Calculated properties

Crystal  Symmetry  System  Theory  Remark  Vertical optical emission energy, conduction band to defect, charge +2 before capture [eV]  Vertical optical ionization energy, electron to the conduction band, initial charge state +1 [eV]  E_em for hole capture at q = +1 (vertical, if radiative) [eV]  Optical ionization energy (vertical) for hole detrapping from charge +2 [eV]
ZnTe  F-43m  Sb on Zn's site, net spin 1 μB at charge +2 and 0 μB at charge +1  HISS  such values missed their lab check  2.13  2.55  0.09  0.50